DFT results

1. Ge2SiCN4O2 (No. 1): r2SCAN electron effective mass 0.55 m₀
2. WMoO6 (P21/m): r2SCAN+rVV10 electron effective mass 0.62 m₀
3. Rb2Pd3Te4 (No. 70): PBE electron effective mass 0.57 m₀
4. ordered Sn0.5Ge2.5N4 (No. 166), under biaxial strain of -1.6% in the (11-20) plane: PBE+D3(BJ) electron effective mass 0.23 m₀
5. ordered Mg0.8Cd0.2S (No. 160): PBE electron effective mass 0.25 m₀
6. Cs2Ca2Cl3Br3 (Pmm2): PBEsol electron effective mass 0.35 m₀
7. ordered In0.5Al0.5Sb (No. 160), [0001] axis strained uniaxially by -1%: r2SCAN electron effective mass 0.05 m₀
8. zinc-blende BeS (F-43m): PBE (remark: doubtful: the result may have an error that comes from the set-up or the analysis) electron effective mass 0.37 m₀
9. Si8CGe7 (C2), +0.75% biaxial strain in the (001) plane: GFN1-xTB (tight binding) (remark: doubtful) electron effective mass 0.22 m₀
10. anti-Ruddlesden–Popper Ba4As2O, under biaxial strain of +0.8% in the (100) plane: PBEsol+D3 electron effective mass 0.19 m₀
11. ordered Cd0.4Zn0.6Se0.8Te0.2 (No. 44), under biaxial strain of +1.5% in the (001) plane: PBE electron effective mass 0.06 m₀
12. zinc silicon nitride (ZnSiN2) (No. 156): mBJ electron effective mass 0.29 m₀